| crystal | space group | system | method | remark | result |
|---|---|---|---|---|---|
| scandium–lanthanum neutral-atom pair in isolation | - | lowest electronic state found, relative to the separated-atom limit | scalar-relativistic ωB97M-V | not checked against measurements | pair potential V(r) at r = 0.7 Å 620.3 eV; pair potential V(r) at r = 0.8 Å 391.6 eV; pair potential V(r) at r = 0.9 Å 258.4 eV; pair potential V(r) at r = 1 Å 171.0 eV; pair potential V(r) at r = 1.1 Å 111.9 eV; pair potential V(r) at r = 1.2 Å 75.02 eV |
| α-cristobalite SiO2(101) slab with a single-silanol surface coverage of 4.9 per nm² | - | ordered monolayer of the silanetriol C12H28O3Si (O-H* + R-Si(OH)3 → O-Si(OH)2R* + H2O, R = dodecyl), coverage 2.45 molecules nm⁻², 1 per surface cell | BEEF-vdW on rev-vdW-DF2 geometries | this kind of calculation missed its lab check; such changes were mostly too negative; the silanes aren't cross-linked | vacuum level shift ΔE_vac on coating, excluding band bending 0.21 eV |
| InGaZnO4 (amorphous) | - | O atom (neighbours Ga at 1.87 Å (which has 4 O), In at 2.07 Å (5 O), In at 2.13 Å (4 O); 3.26 Å from the defect) at an O vacancy (charge 0; the missing O was bonded to 2 In and 1 Ga; nearest metals In at 1.9 Å, In at 1.9 Å, Ga at 3.0 Å, In at 3.1 Å and Ga at 3.5 Å) | LAK with a full core hole on r2SCAN geometries | such values missed their lab check; a learned potential made the glass | O K-edge onset energy relative to that of the same atom in the defect-free cell -0.86 eV; O K-edge absorption centroid shift relative to the same atom without the defect 0.24 eV |
| Al_i diffusion along the Σ3 (112)[1-10] symmetric tilt boundary in IrAl (CsCl type) | - | - | PBEsol | not checked against measurements | migration activation energy Ea,m parallel to [1-10] 0.97 eV |
| an isolated pair of neutral Ru and Pd atoms | - | lowest electronic state found, classical scattering by the repulsive part of the potential, Ru striking Pd at rest, by laboratory energy | scalar-relativistic r2SCAN | not checked against measurements | nuclear contribution to the stopping cross section at 195 eV 452 eV Å²; nuclear contribution to the stopping cross section at 585 eV 894 eV Å²; nuclear contribution to the stopping cross section at 1950 eV 1760 eV Å²; nuclear contribution to the stopping cross section at 5849 eV 2900 eV Å² |
| amorphous Al2O3 with 7.2 OH/nm² | - | HfCl4 adsorbed, 1.11 nm² slab cell, gas phase at 10 Pa | transition-state theory on ωB97M-V//r2SCAN+rVV10 | not checked against measurements; includes a surface proton's move; one patch of a glass that a learned potential made; the slab has a lower form | log10 of the equilibrium fractional coverage by the intact molecule at 250 °C, ignoring reactions 0.0 |
| CrO(NH2)2 + O⁺ + 2e⁻ channel in the electron ionization of gas-phase CrO2(NH2)2 | - | - | B2GP-PLYP-D3(BJ)//ωB97X-D3(BJ) | not checked against measurements; the double hybrid and the other functionals disagree; a structure keeps a stray imaginary mode; spin-contaminated | 0 K thermochemical threshold energy 19.95 eV |
| 4H-SiC(0001) slab with one OH adsorbed on each top-layer Si atom | - | etch step (*C)3Si(OH) + H2O(g) + H2O(g) → (*C)2Si(OH)2 + *CH + H2O(g) (H2O breaking the Si-C back bond, with a second H2O as the proton's relay), lateral cell size: 0.98 nm² | rev-vdW-DF2//r2SCAN+rVV10 | not checked against measurements; a better way to the gas may need less; on the hexagonally stacked one of this polytype's two terraces | desorption energy of the gas-phase product 0.50 eV |
| 4L-MoSe2 in the AbA-BcB-AbA-BcB configuration | - | stacking order: bottom → top, anions: uppercase, doping: symmetric dual gate, carrier temperature: 300 K, geometry: fixed | rev-vdW-DF2 | not checked against measurements | fraction of carriers in layer 1 from the bottom at an electron density of 0.3×10¹³ cm⁻² 0.16; fraction of carriers in layer 2 from the bottom at an electron density of 0.3×10¹³ cm⁻² 0.30; fraction of carriers in layer 3 from the bottom at an electron density of 0.3×10¹³ cm⁻² 0.39; fraction of carriers in layer 4 from the bottom at an electron density of 0.3×10¹³ cm⁻² 0.14; fraction of carriers in layer 1 from the bottom at an electron density of 1×10¹³ cm⁻² 0.18; fraction of carriers in layer 2 from the bottom at an electron density of 1×10¹³ cm⁻² 0.29 |
| dissociative attachment of a free electron to CF3Cl (gas phase, products CF2Cl⁻ and F) | - | - | PBE0-D3(BJ)//ωB97X-D3(BJ) | not checked against measurements | 0 K thermochemical threshold energy 3.29 eV |
| Ge(110), with one H on each top Ge atom | - | etch step (*Ge)(*GeH)2GeF + HF(g) → (*Ge)(*GeH)GeF2 + *GeH2 (HF breaking the Ge-Ge chain bond), 1.36 nm² cell | HSE06-D3(BJ)//r2SCAN+rVV10 with a ωB97M-V cluster correction | not checked against measurements | ΔE_ads prior to reaction (< 0 when bound) -0.41 eV; E(product) − E(separated reactants) 0.40 eV |
| c-Si | - | Re_Si, charge 0, spin 1/2, about D2d symmetry, nucleus: Si with 4 Si at 2.35 to 2.37 Å, 3.86 Å from the atom with the most spin, mean of 4 alike | r2SCAN on HSE06 geometries | a mean over unlike nuclei or directions; the isotropic part lacks core polarization | ²⁹Si Fermi contact term -7.56 MHz; ²⁹Si anisotropic HFCC A_aniso (A∥ = A_iso + 2A_aniso) -1.37 MHz |
| bare TiN(100) surface | - | etch step *Ti + *NH2 + HF(g) → *Ti-F + NH3(g) (HF turning NH2 into NH3; once the site has reacted with 2 HF), in-plane supercell area: 1.16 nm2 | r2SCAN+rVV10 | not checked against measurements; a barrierless path may exist; a higher saddle may lie on the way; its electronic state is in doubt; the saddle covers only a later part of the step; the saddle covers only part of the step | ETS − E_products(ads) 0.47 eV |
| gaseous [InCl2(OH)]2 | - | - | PBE0-D3(BJ) | - | R(In-Cl), central atom-ligand 2.303 angstrom; R(In-O), central atom-ligand 2.123 angstrom; IAO atomic charge at the In center 1.14 e; net Bader charge on the In center 1.78 e; M–M distance, where M is the central atom 3.287 angstrom |
| gaseous CuF2⁺ | - | triplet, cation of: copper difluoride | B2GP-PLYP-D3(BJ)//ωB97X-D3(BJ) | the singlet is spin-contaminated, so the true gap is probably about twice this; a ground state's spin is unsure | relative electronic energy of the singlet (triplet = 0) -0.05 eV |
| tantalum impurity at the (10-13)[1-210] symmetric tilt boundary in hexagonal close-packed ruthenium | - | solute on the most highly compressed Ru site, 0.67 nm² of boundary per solute atom | r²SCAN | this method missed its lab check | segregation energy relative to a substitutional site in bulk Ru (negative = favorable segregation) 0.10 eV |
| Ni(tmeda)Cl adsorbed on Ni(111) | - | tmeda: tetramethylethylenediamine | RPBE//rev-vdW-DF2 | the same calculation in rev-vdW-DF2 missed its lab check; some starts fell apart, so it may be short-lived | energy of formation from Ni(s), CH4(g), NH3(g), HCl(g) and H2(g) 6.53 eV |
| oxygen vacancy near the a-ZrO2/a-Al2O3 interface | - | d = 0.5 Å from interface 2 into a-Al2O3, first shell 2 Al / 1 Zr | HSE06 | one site in one model; this method missed its lab check; includes rebonding | vertical transition level relative to the a-ZrO2 valence band maximum, q = +1 → 0 4.87 eV; reorganisation energy released in charge state 0 after vertical charge transition from +1 1.74 eV; vertical transition level relative to the a-ZrO2 valence band maximum, q = 0 → +1 1.71 eV; reorganisation energy released in charge state +1 after vertical charge transition from 0 1.42 eV; ΔQ between the relaxed geometries of charge states +1 and 0 9.4 amu^½ Å |
| a single Ru adatom on one layer of pseudomorphic Pd on Mo(110) | - | - | RPBE | not checked against measurements; the added element's arrangement is assumed | lowest hopping diffusion barrier 0.416 eV; activation barrier for atomic exchange between the adatom and the surface layer 1.017 eV |
| atom of chlorine in place of silicon at the coherent boundary between the (001) face of C54 TiSi2 and the O-terminated (0001) face of α-quartz SiO2 | - | area per solute 0.59 nm², commensurate at 1:1 surface cells, twist angle of 0.1°, in-plane strains of -2.9% and -3.4% in SiO2, lattice axes labelled a < b < c | RPBE | the same calculation in r2SCAN missed its lab check; an idealized interface, with no sites tried inside the SiO2; the fracture surfaces are metastable; the host has moments that may be an artifact; the conductor would break within itself first; the bare oxygen-rich face may have a lower form | change in Griffith work of interfacial separation per solute atom (Rice-Wang, negative if embrittling), solute on the TiSi2 fracture surface -1.88 eV |
| HfZrO4 | Pc | vacancy of Zr, polar orthorhombic phase, Hf and Zr in alternate (001) planes, charge -4 | r²SCAN | such values missed their lab check, which had only other elements | initial-state Zr 3d core-level binding-energy shift relative to the perfect crystal, averaged over 2 atoms 3.5 Å from the defect center -0.79 eV; initial-state chemical shift of the zirconium 3d binding energy for one atom 3.7 Å from the centre of the defect, referenced to the perfect lattice -0.86 eV |
| TiSi2 | Fddd | free-standing 1.07 nm thick (001) film, with a the shortest axis and c the longest, 5 atomic layers, with 5.1 O atoms/nm² adsorbed in an ordered layer on the top face, 300 K, current along [1-10] | r²SCAN | not checked against measurements | Sharvin conductance per unit width with EF shifted by -0.2 eV 5.45 G₀/nm; Sharvin conductance per unit width with EF shifted by -0.1 eV 5.54 G₀/nm; Sharvin conductance per unit width with EF shifted by +0.1 eV 5.61 G₀/nm; Sharvin conductance per unit width with EF shifted by +0.2 eV 6.15 G₀/nm |
| gaseous BCl2(OH2) | - | name: aquadichloroboron | ωB97X-D3(BJ) | - | ZPE 0.841 eV; harmonic frequency of the softest vibrational mode 50 1/cm; highest ν_harm 3794 1/cm |
| Si dangling bond (backed by two O and one Si) with B in place of the Si near the interface of SiO2 on Si0.75Ge0.25(110) strained to Si | - | depth in a-SiO2 = 1.4 Å, relative to interface 1 | HISS | one site in one model; shallow levels aren't counted | stable charge state across the Si0.75Ge0.25 band gap 0.00 e |
| adsorbed Ti(CH2) on the Al-terminated γ-TiAl(110) surface | - | - | r2SCAN+rVV10//rev-vdW-DF2 | the same calculation in rev-vdW-DF2 missed its lab check; the slab's lower magnetic state isn't used | formation energy with Ti(s), CH4(g) and H2(g) as reference states 0.77 eV |
| reaction H2* → 2 H* on Ir(111) precovered with 1.2 (MeCp) per nm² | - | periodic surface cell of 1.61 square nanometres | harmonic transition-state theory on RPBE//rev-vdW-DF2 | a stray imaginary mode, so a lower structure may lie near; the saddle is mainly another motion than the bond's breaking | log10 of the forward rate coefficient in s⁻¹ at 200 °C 10.1; log10 of the forward rate coefficient in s⁻¹ at 300 °C 10.5; log10 of the forward rate coefficient in s⁻¹ at 400 °C 10.8; lg(k_rev/s⁻¹) at 300 °C, site-normalised, unit coverages 8.1; log10 γ (reaction probability per gas-phase collision with the surface, no blocking by the layer, 300 °C) -2.5 |
| gaseous AlH2(nPr)⁺ | - | doublet, cation of: dihydrido(propyl)aluminium | ωB97X-D3(BJ) | - | ZPE 2.863 eV |
| F on O's site in amorphous Ga-Zn oxide (Ga:Zn = 1:2) | - | at an O site originally bonded to Zn at 1.96 Å, Zn at 1.97 Å, Zn at 1.99 Å, Zn at 2.00 Å | DD-PBE0 | a learned potential made the glass; not checked against measurements; one site in one model | trap depth Ec − Et (+1/−1) 0.11 eV |
| Rh | Fm-3m | vacancy-mediated jump of one Cr solute atom into an adjacent vacant Rh site, hop length 2.69 Å, hop vector (0, 0.5, 0.5) in units of the lattice vectors a, b, c | PBEsol + a wind-force scattering model | the same calculation in r2SCAN missed its lab check; the calculated sign isn't robust; its sign is often wrong in transition metals | electron-wind coefficient K = Z*_wind ρ for current along the jump (negative for a push along the electron flow) 30 μΩ cm |
| zircon-type HfSiO4 | - | Sn_Si | r2SCAN with HSE06 band edges | the host's gap may be too narrow | trap level Et − Ev (0/−2) 5.36 eV; trap depth Ec − Et (0/−2) 1.88 eV |
| amorphous Al2O3 on SnO(001) | - | Sn atom (bonded to 4 O at 2.07 to 2.15 Å and 1 Al at 2.66 Å; 2.0 Å into the SnO from the interface) in a stack | r2SCAN ΔSCF on HSE06+D3(BJ) geometries | atoms' shifts narrowly missed their lab check; one small model of the interface | Sn 3d XPS peak shift toward higher binding energy from the average position inside the SnO 0.60 eV |
| IrSi(011) (Si termination, axes b < a < c) with a CO adlayer | - | periodic surface cell of 1.57 square nanometres | rev-vdW-DF2 | - | φ (coverage 0.6 nm⁻²) 5.11 eV; mean Bader partial charge summed over each adsorbate, at 0.6 adsorbates per square nanometer -0.25 e; φ (coverage 2.5 nm⁻²) 5.21 eV; mean Bader partial charge summed over each adsorbate, at 2.5 adsorbates per square nanometer -0.17 e; φ (coverage 5.1 nm⁻²) 5.43 eV; mean Bader partial charge summed over each adsorbate, at 5.1 adsorbates per square nanometer -0.17 e |